Simulation summary

rev-vdW-DF2 run on AlNbF8 [Amm2] finished: formation enthalpy = -3.3 eV/atom
DFT (PBEsol) run on Sr5Bi2OTe [P4/mmm, #123] finished: formation enthalpy = -1.6 eV/atom
DFT (LDA) run on NiCuH6 [R-3] (remark: doubtful: it includes the strain energy of another functional's geometry) finished: formation enthalpy = 0.1 eV/atom
r2SCAN+rVV10 run on Sn2VS3Te3 [P3m1, #156] finished: formation enthalpy = -0.4 eV/atom
DFT (PBEsol) run on V2CoIn [Immm, #71] finished: formation enthalpy = 0.1 eV/atom
DFT (r2SCAN) run on K2LaSbTe3S [Pm, #6] finished: formation enthalpy = -1.3 eV/atom
DFT (r2SCAN) run on PtMo2Se4Te2 [P-6m2] (remark: doubtful: it includes the strain energy of another functional's geometry) finished: formation enthalpy = -0.5 eV/atom
rMS-RPBEl run on AsSeF [P21] (remark: doubtful: it includes the strain energy of another functional's geometry) finished: formation enthalpy = -0.8 eV/atom
DFT (LDA) run on GePb11 [P31m] (remark: doubtful: it includes the strain energy of another functional's geometry) finished: formation enthalpy = 0.3 eV/atom
MACE-MPA-0+D3(BJ) (machine-learned potential) run on SrLu2HfO6 [R-3, #148] finished: formation enthalpy = -3.6 eV/atom
DFT (r2SCAN) run on Mg2CdCu4O7 [R3m, #160] finished: formation enthalpy = -1.3 eV/atom
PET-OMAD-S (machine-learned potential) run on Ta2TiSi2C5 [P3m1, #156], P3m1-type order, 30% pairs of dissimilar atoms finished: formation enthalpy = 0.0 eV/atom
DFT (LDA) run on Na2AgAuSe2 [P-6m2] finished: formation enthalpy = -0.5 eV/atom
hybrid DFT (HSE06) run on GeSn3 [Pmmn, #59] (remark: doubtful: it includes the strain energy of another functional's geometry) finished: formation enthalpy = 0.0 eV/atom
hybrid DFT (HSE06) run on Sc6CSb [R-3] finished: formation enthalpy = -0.5 eV/atom
rev-vdW-DF2 run on TiSn2Te6 [R-3, #148], R-3-type order, 33% pairs of dissimilar atoms finished: formation enthalpy = -0.3 eV/atom
DFT (PBEsol) run on Zr4SiN5 [R-3m] finished: formation enthalpy = -1.5 eV/atom
optPBE-vdW run on Mg5La [P4/mmm, #123] finished: formation enthalpy = 0.0 eV/atom
HSE06+D3(BJ) run on Ta4Se3S5 [Cm, #8], Cm-type order, 58% pairs of dissimilar atoms (remark: doubtful: it includes the strain energy of another functional's geometry) finished: formation enthalpy = -1.1 eV/atom
MS-B86bl run on Pt3Ni4 [Immm, #71], in the ferromagnetic phase (remark: doubtful: it includes the strain energy of another functional's geometry) finished: formation enthalpy = -0.1 eV/atom
rSCAN run on VNiSi [P6_3/mmc, #194] (remark: doubtful: it includes the strain energy of another functional's geometry) finished: formation enthalpy = -0.5 eV/atom
DFT (LDA) run on Sc4PtInAlGa [R3m, #160] (remark: doubtful: it includes the strain energy of another functional's geometry) finished: formation enthalpy = -0.7 eV/atom
r2SCAN+rVV10 run on SnTeS4 [P2/m, #10] (remark: doubtful: it includes the strain energy of another functional's geometry) finished: formation enthalpy = -0.3 eV/atom
DFT (r2SCAN) run on NaAc2OsSe6 [Fm-3m, #225] finished: formation enthalpy = -1.1 eV/atom
DFT (LDA) run on Ag2CuIn2 [I4/mmm, #139] (remark: doubtful: it includes the strain energy of another functional's geometry) finished: formation enthalpy = 0.1 eV/atom
DFT (r2SCAN) run on Ti3Pd2PtIn3 [P-62m, #189] finished: formation enthalpy = -0.5 eV/atom
SevenNet-l3i5 (machine-learned potential) run on Al4Zr3C6 [R-3m, #166] finished: formation enthalpy = -0.5 eV/atom
DFT (r2SCAN) run on SnGe4Se2Te3 [R3m, #160] (remark: doubtful: it includes the strain energy of another functional's geometry) finished: formation enthalpy = -0.1 eV/atom
SCAN run on CsGaBr6 [P1, #1] (remark: doubtful: it includes the strain energy of another functional's geometry) finished: formation enthalpy = -1.2 eV/atom
rev-vdW-DF2 run on Hf4PbSe8Te2 [P3m1, #156] finished: formation enthalpy = -1.0 eV/atom
r2SCAN-L run on Fe2Pt2Ni5 [C2/m] (remark: doubtful: it includes the strain energy of another functional's geometry) finished: formation enthalpy = 0.0 eV/atom
SCAN run on BaAg2GeSSe3 [Cm, #8] (remark: doubtful: it includes the strain energy of another functional's geometry) finished: formation enthalpy = -0.8 eV/atom